- Mg$_{3}$Cd$_{2}$ZnS$_{6}$ [No. 156]: DFT-PBEsol lowest Γ-point phonon frequency excluding acoustic modes (imaginary reported as negative) 30.28 cm^-1, average electronic part of the relative permittivity 5.072, orientationally averaged refractive index in the long-wavelength limit 2.252
- HfNbMoS6 [R3]: r²SCAN+rVV10 (remark: not the ground state; doubtful) lowest Γ-point phonon frequency excluding acoustic modes (imaginary reported as negative) -29.86 cm^-1
- Co$_{3}$Sb [No. 221]: PET-OMat-S (machine-learned potential) lowest Γ-point phonon frequency excluding acoustic modes (imaginary reported as negative) 144.9 cm^-1
- FeNi4Cu2 [C2/m]: DFT-PBEsol lowest Γ-point phonon frequency excluding acoustic modes (imaginary reported as negative) 122.7 cm^-1
- HfAuNi$_{4}$ [No. 216]: PET-OMat-S (machine-learned potential) lowest Γ-point phonon frequency excluding acoustic modes (imaginary reported as negative) 117.8 cm^-1
- Cd$_{2}$Hg$_{2}$SSe$_{3}$ [No. 156]: DFT-r2SCAN lowest Γ-point phonon frequency excluding acoustic modes (imaginary reported as negative) 15.20 cm^-1
- CsRb$_{2}$ReO$_{4}$ [No. 82]: DFT-PBEsol lowest Γ-point phonon frequency excluding acoustic modes (imaginary reported as negative) 51.01 cm^-1, average electronic part of the relative permittivity 3.325, orientationally averaged refractive index in the long-wavelength limit 1.823
- YTiNO2 [I212121]: MACE-MPA-0 (machine-learned potential) lowest Γ-point phonon frequency excluding acoustic modes (imaginary reported as negative) 37.24 cm^-1
- Tl$_{2}$VSCl$_{5}$ [No. 107]: PET-MAD-S 1.6 (machine-learned potential) lowest Γ-point phonon frequency excluding acoustic modes (imaginary reported as negative) 17.59 cm^-1
- PbFI, nanosheet, uniaxial strain of +2% in the sheet plane, transverse to the shortest primitive vector: DFT-r2SCAN lowest Γ-point phonon frequency excluding acoustic modes (imaginary reported as negative) 32.20 cm^-1
- Rh$_{3}$Ni$_{3}$Cu$_{2}$Al$_{8}$ [No. 123]: PET-OMat-S (machine-learned potential) lowest Γ-point phonon frequency excluding acoustic modes (imaginary reported as negative) 91.65 cm^-1
- MgBi$_{2}$O$_{6}$ [No. 162]: DFT-PBEsol lowest Γ-point phonon frequency excluding acoustic modes (imaginary reported as negative) 47.78 cm^-1
- Ta$_{5}$VSi$_{4}$ [No. 83]: PET-OMat-S (machine-learned potential) lowest Γ-point phonon frequency excluding acoustic modes (imaginary reported as negative) 84.77 cm^-1
- BeGePSb [No. 9]: PET-MAD-S 1.6 (machine-learned potential) lowest Γ-point phonon frequency excluding acoustic modes (imaginary reported as negative) 94.10 cm^-1
- RuPdP [F-43m]: DFT-PBEsol lowest Γ-point phonon frequency excluding acoustic modes (imaginary reported as negative) 242.0 cm^-1
- MgNa$_{2}$SnS$_{4}$ [No. 82]: DFT-HSE06 (remark: doubtful: it relaxed to a cell whose proportions differ from the given one's by over 8%) lowest Γ-point phonon frequency excluding acoustic modes (imaginary reported as negative) 92.96 cm^-1